Computed values

optB88-vdW predicts that Al2B2N2SbAs (Cm) (keeping the Ga2B2N2SbAs lattice) has a calculated bandgap energy of 0.00 eV.
HSE06 gives Ti4RuAlC2 (P-6m2) an atomic volume of 13.0 Å^3/atom.
PET-OMAD-S+D3(BJ) (machine-learned potential) predicts that Al3Tl2P3S3 (Pm) has a lowest ω_opt(Γ) (< 0 if imaginary) of 29.19 cm-1.
PBEsol gives Ga5PAs3Sb (R3m) an atomic volume of 23.3 Å^3/atom.
WC predicts that Hg5S2Te3 (I-4m2) has a lowest ω_opt(Γ) (< 0 if imaginary) of 13.94 cm-1.
r2SCAN gives Sc2Pt4ZnCd (Cmmm) a formation energy of -0.99 eV per atom.
AM05 gives Sc3Zn2Ge (P-3m1) an atomic volume of 17.9 Å^3/atom.
r2SCAN gives CaAg2 (Imma) (+3% biaxial strain in the (010) plane, other dimensions held) (remark: without LO-TO splitting) a top zone-centre optical mode of 180 cm-1.
r2SCAN+D3(BJ) predicts that AgH4MoNO4 (I-4) (remark: without LO-TO splitting) has a top zone-centre optical mode of 3313 cm-1.
r2SCAN gives Ta2PtGa3 (R-3m) a calculated bandgap energy of 0.00 eV.
PBEsol predicts that MgCd3Te4 (C2/m) (remark: without LO-TO splitting) has a top zone-centre optical mode of 194 cm-1.
LDA predicts that MgScYAl (F-43m) has a lowest ω_opt(Γ) (< 0 if imaginary) of 189.4 cm-1.
vdW-DF2 predicts that Sn4SSeTe2 (R-3m) (under an applied pressure of 6 GPa) (remark: without LO-TO splitting) has a top zone-centre optical mode of 196 cm-1.
r2SCAN+SOC gives InAsS (P21/m) (+1.6% uniaxial deformation along [100]) an atomic volume of 22.4 Å^3/atom.
r2SCAN predicts that Cu2ZnGeTe3S (Cm) (+1.2% uniaxial deformation along [010]) has an atomic volume of 24.9 Å^3/atom.
SevenNet-l3i5+D3(BJ) (machine-learned potential) gives SOBr2 (P21/m) (remark: without LO-TO splitting) a top zone-centre optical mode of 1190 cm-1.